Computed values

interstitial O near the interface of HfSiO4 on Si(001) (0.5 Å into the Si from interface 2, the lower (001) face of Si against HfSiO4, bonded to 3 Si at charge +2, bonded to 2 Si at charge -2) was studied in TASK (remark: one site in one model; one charge is only metastable; its rebonding leaves an atom further out short of a bond; the same calculation in HSE06 missed its lab check), where its transition level above valence band of Si (0/-1) equals 3.84 eV and its transition level above valence band of Si (0/-2) equals 2.32 eV. Within HISS, V_Si with 2 H atoms added, near the interface of HfO2 on Si(001) (3.1 Å deep in Si, interface 1, top HfO2/Si(001) interface) (remark: one site in one model; one charge is only metastable; the passivant doesn't stay bonded at the defect; includes a wider rearrangement of the stack; its depth differs with its charge; the same calculation in HSE06 missed its lab check) is found to have a transition level above valence band of Si (+3/+2) of 1.46 eV and a transition level above valence band of Si (+2/+1) of -0.36 eV. Within HSE06 hybrid DFT, a silicon vacancy close to the Si(111)/SiO2 interface (7.8 Å into Si from interface 2, 4-fold Si-coordinated site) (remark: one site in one model; one charge is only metastable; this method missed its lab check) is found to have a transition level above valence band of Si (+2/+1) of -0.10 eV, a transition level below conduction band of Si (+2/+1) of 1.23 eV, a transition level above valence band of amorphous SiO2 (+2/+1) of 3.55 eV and a transition level below conduction band of amorphous SiO2 (+2/+1) of 3.92 eV. interstitial oxygen near the Al2O3/Si(001) heterointerface (1.9 Å inside the Si at interface 2, the lower (001) face against Al2O3, bonds to 2 Si in the 0 charge state and to 2 Si in the -2 charge state) was studied in r2SCAN meta-GGA (remark: one site in one model; one charge is only metastable; includes a wider rearrangement of the stack; its rebonding leaves an atom further out short of a bond; not converged with the cell's size; its depth differs with its charge; the same calculation in HSE06 missed its lab check), where its transition level above valence band of Si (0/-2) equals 0.79 eV and its transition level above valence band of Si (-1/-2) equals 0.82 eV. an O vacancy near the interface of Hf0.5Zr0.5O2/SiO2 on Si(001) (1.0 Å into the amorphous SiO2 from interface 4, the lower (001) face of Si against SiO2, at a site bonded to 2 Si) was studied in r2SCAN meta-GGA (remark: one site in one model; one charge is only metastable; not converged with the cell's size; the same calculation in HSE06 missed its lab check), where its transition level above valence band of Si (+2/0) equals -0.49 eV. a silicon vacancy close to the Si(111)/Si3N4 interface (7.0 Å into Si from interface 1, 4-fold Si-coordinated site) was studied in HISS (remark: one site in one model; the same calculation in HSE06 missed its lab check), where its transition level above valence band of Si (+2/+1) equals 0.09 eV, its transition level above valence band of Si (+1/0) equals 0.23 eV and its transition level above valence band of Si (0/-1) equals 1.01 eV.